Calculated properties

| crystal | space group | functional | result |
|---|---|---|---|
| strontium thioaluminate | Cccm, #66 | r2SCAN+rVV10 | density 2.75 g/cm³; energy above competing phases 10 meV/atom; cohesive energy 4.80 eV/atom |
| Si5O9Br2 | R3m, #160 | r2SCAN | density 2.11 g/cm³; energy above competing phases 51 meV/atom; cohesive energy 5.87 eV/atom |
| TaCu3Po2Te2 | Cmm2, #35 | r2SCAN+D4 | density 8.09 g/cm³; energy above competing phases 4 meV/atom |
| Ba2CuSi | Cmcm | r2SCAN | density 5.38 g/cm³; energy above competing phases 88 meV/atom; cohesive energy 3.40 eV/atom; states at Fermi level 0.58 per eV per atom |